Formula  Space group  Functional  m_e* [m_e]
TiV(PO4)3  R3c, no. 161  r²SCAN  5.10
TlPdInCl6  P312, no. 149  r2SCAN+rVV10  6.20
6H-cadmium diiodide  P-3m1, no. 164  r2SCAN+rVV10  0.59
Ba3Ca3As2P4  P-62m, no. 189  r2SCAN+rVV10  0.30